Computed values

According to LAK ΔSCF on r²SCAN geometries, an In atom (neighbours O at 2.11, 2.12, 2.12 and 2.13 Å; H at 2.05 Å; nearest metal In at 3.27 Å; 2.05 Å from the defect) at interstitial H (charge -1; as H on metal; nearest metals In at 2.0 Å, In at 2.1 Å, In at 2.4 Å, In at 2.8 Å and In at 3.3 Å) in amorphous-phase In2O3 (remark: not checked against measurements; a learned potential made the glass; usually not the lowest form at this charge; without the cell's charged background, about 0.2 eV higher per unit of positive charge) has a ΔBE(In 3d) relative to the In mean in the defect-free film of 0.28 eV.